Computed values

DFT (r2SCAN) run on LaAc2Al3 (space group P6_3/mmc) finished: formation energy from the elements = -0.31 eV per atom
r2SCAN+D4 run on PH4Cl (space group F-43m) finished: formation energy from the elements = -0.26 eV per atom; vs measured: PH4Cl (phase not stated): formation enthalpy -145.2 kJ/mol (298.15 K)
DFT (PBEsol) run on YCo4Ge2 (space group P4_2/mnm) finished: formation energy from the elements = -0.45 eV per atom
DFT (r2SCAN) run on ZnCrMoS4 (space group Imm2) finished: formation energy from the elements = -0.92 eV per atom